Computed values

compound, symmetry, system, method, electron affinity [eV]
CoGeS, P2₁/c, "(001) facet, outermost layer Ge, subsurface S, from the bulk band edges", r2SCAN, 4.65